Simulation summary

formula & symmetry & case & method & remark & result & lab value \\
\hline
L12 Mn3Ge & Pm-3m & +1% biaxial strain in the (001) plane & DFT (PBEsol) & - & magnetic moment per atom 1.25 μ_B/atom & unstrained Mn3Ge (D0_22, I4/mmm): saturation moment per atom = 0.23 μB (298 K, composition Mn3.4Ge) \\
Zr2Sn3S4Se6 & P3m1 & - & HSE06+D3(BJ) & - & formation energy per atom -0.97 eV atom⁻¹ & - \\
Cs2H2FCl3 & Fmm2 & - & optB88-vdW & - & frequency of the lowest Γ-point optical mode (negative values denote imaginary frequencies) 18.80 1/cm & - \\
Au2MgZn & P4/mmm & - & PBEsol+SOC & doubtful & mean magnitude of the group velocity on the Fermi surface 12.20 10⁵ m/s & - \\
ZrWSe2Te2 & P-6m2 & - & rVV10 & doubtful: the cell is unstable against strain in DFT & elastic modulus C11 25.84 GPa; elastic modulus C12 43.18 GPa; elastic modulus C13 27.69 GPa; elastic modulus C33 46.06 GPa; elastic modulus C44 11.28 GPa & - \\
WSTe & R3m & biaxial ε∥ = -1%, (0001) plane & r2SCAN+rVV10 & - & strain energy per atom 3.120 meV atom⁻¹; mean biaxial stress (tension positive) -2.284 GPa & - \\
NiVF6 & R-3 & lattice parameters set to NiWF6 values & r2SCAN meta-GGA & doubtful: the run may have ended in a false, metastable or unconverged electronic or spin state & frequency of the lowest Γ-point optical mode (negative values denote imaginary frequencies) -922.2 1/cm & - \\
HfZrMoPd & P4mm & - & TPSS & - & average DOS within approximately ±0.2 eV of the Fermi level 0.665 states/eV per atom; mean magnitude of the group velocity on the Fermi surface 3.858 10⁵ m/s & - \\
YZr2N3 & I4/mmm & +1% biaxial strain in the (001) plane & HSE06 hybrid DFT & - & calculated bandgap energy 0.00 eV & - \\
VSi4C5 & P3m1 & - & N12-SX & - & largest local spin magnetic moment μ_spin 0.801 μ_B & - \\
MgHg2ZnSe4 & R3m & - & HSE06 hybrid DFT & - & frequency of the lowest Γ-point optical mode (negative values denote imaginary frequencies) 22.30 1/cm & - \\
YNi2Al & P4/mmm & - & HSEsol+SOC & - & calculated bandgap energy 0.00 eV & - \\
Fr2AsOF5 & I4mm & - & DFT (PBEsol) & - & elastic modulus C44 5.87 GPa; νH 0.347; polycrystalline longitudinal elastic wave velocity vl 2.114 km s⁻¹; speed of sound (shear waves, polycrystal) 1.023 km s⁻¹; Debye characteristic temperature from elastic data 123.1 K & - \\
CuIn3Sb2Te2 & P-4m2 & -1% uniaxial strain parallel to [100] & PET-OMAD-S (machine-learned potential) & - & V/N 32.0 Å3/atom & - \\
NbPd4 & I4/m & biaxial ε∥ = -1%, (001) plane & r2SCAN meta-GGA & - & frequency of the lowest Γ-point optical mode (negative values denote imaginary frequencies) 133.0 1/cm & - \\
Ba2AuAs & R3m & - & MACE-MPA-0 (machine-learned potential) & without LO-TO splitting & ω_max(Γ) 120 1/cm & - \\
BaCaSn3O8 & Cm & - & MACE-MPA-0+D3(BJ) (machine-learned potential) & - & Hill shear modulus 39.12 GPa; polycrystalline Young's modulus (Hill) 104.2 GPa; νH 0.332; polycrystalline longitudinal elastic wave velocity vl 5.304 km s⁻¹; speed of sound (shear waves, polycrystal) 2.657 km s⁻¹; Debye characteristic temperature from elastic data 357.8 K & - \\
Cu3AuN & Pm-3m & - & DFT (PBEsol) & - & V/N 11.7 Å3/atom & - \\
Zr2MoCu & P4/mmm & - & r2SCAN+SOC & - & formation energy per atom -0.10 eV atom⁻¹ & - \\
BaCu2SiS4 & I-42m & - & MACE-MPA-0 (machine-learned potential) & - & elastic modulus C44 22.59 GPa; νH 0.406; polycrystalline longitudinal elastic wave velocity vl 4.102 km s⁻¹; speed of sound (shear waves, polycrystal) 1.635 km s⁻¹; Debye characteristic temperature from elastic data 198.6 K & - \\
Zr2Sb & I4/mmm & - & optB88-vdW & - & average DOS within approximately ±0.4 eV of the Fermi level 0.716 states/eV per atom & - \\
NiAs-type PtSn & P63/mmc & +0.75% biaxial strain in the (0001) plane & HSE06 hybrid DFT & - & average DOS within approximately ±0.2 eV of the Fermi level 0.304 states/eV per atom; mean magnitude of the group velocity on the Fermi surface 12.57 10⁵ m/s; strain energy per atom 1.823 meV atom⁻¹; mean biaxial stress (tension positive) 2.091 GPa & - \\
hexagonal InGaO3 & P63/mmc & - & r2SCAN meta-GGA & - & static εr 11.8 & - \\
AlBP2 & R3m & +1% uniaxial strain parallel to [0001] & DFT (PBEsol) & without LO-TO splitting & ω_max(Γ) 696 1/cm & - \\